{"formula": "Ba₂Ga₂Ge₂PbPt₂Sn", "sg": "C2, No. 5", "xc": "HSE06 hybrid DFT", "calculated band gap Eg [eV]": 0.0}